{"formula": "Ca₂MnRhO₆", "sg": "P2₁/m, monoclinic", "case": "absolute temperature 600 K", "xc": "r2SCAN+U", "lattice thermal conductivity (κl) along [100] [W/mK]": 3.3, "lattice thermal conductivity along [010] [W/mK]": 3.8, "κph ∥ c [W/mK]": 3.5}
{"formula": "Mg₃Se₂S", "sg": "Cc, monoclinic", "case": "absolute temperature 300 K", "xc": "r2SCAN+rVV10", "lattice thermal conductivity (κl) along [100] [W/mK]": 13, "lattice thermal conductivity along [010] [W/mK]": 11, "κph ∥ c [W/mK]": 13}
{"formula": "WO₃", "sg": "Cmcm, orthorhombic", "xc": "r2SCAN", "strongest infrared line wavenumber [cm⁻¹]": 113, "maximum IR mode intensity [km/mol]": 2451, "total intensity of the IR-active modes [km/mol]": 9481, "wavenumber of the highest-lying longitudinal polar phonon [cm⁻¹]": 1013}
{"formula": "LiY(CN₂)₂", "sg": "Pbcn, orthorhombic", "case": "n-type carriers", "xc": "HSE06 + spin-orbit coupling", "Seebeck coefficient α for a doping density of 1e+18/cm³ at 600 K [uV/K]": -756, "Seebeck coefficient α for a doping density of 1e+19/cm³ at 600 K [uV/K]": -558, "Seebeck coefficient α for a doping density of 1e+20/cm³ at 600 K [uV/K]": -361, "Seebeck coefficient α for a doping density of 1e+21/cm³ at 600 K [uV/K]": -178}